We ran HSE06+D3(BJ) on C4H11NO2 (space group P21/c) (3 GPa) and found that its theoretical minimum direct band gap is 7.202 eV and its mh* (harmonic average over directions) is 1.260 m_0.

We ran r2SCAN on K6AsBi (space group P-6m2) and found that its theoretical minimum direct band gap is 0.481 eV.

We ran HSE06 on Ga2Se2Te (space group I41md) and found that its theoretical minimum direct band gap is 2.687 eV and its mh* (harmonic average over directions) is 0.492 m_0.

We ran LDA on C5FeO5 (space group C2/c) (+2% (001) biaxial strain, out-of-plane dimension fixed) and found that its theoretical minimum direct band gap is 3.712 eV.

We ran B3LYP on Rb2ZnGeSe4 (space group P4/nbm) and found that its theoretical minimum direct band gap is 2.794 eV.

We ran PBEsol on BaSrIn4O8 (space group Pm) (12 GPa) and found that its theoretical minimum direct band gap is 2.624 eV.

When InSnTe (space group R-3m) is calculated with HSE06+D3(BJ), the theoretical minimum direct band gap is 0.301 eV.

When MgCd2Zn4Te7 (space group R3m) (ε_biax = +0.75% in the (0001) plane) is calculated with r2SCAN, the theoretical minimum direct band gap is 1.344 eV.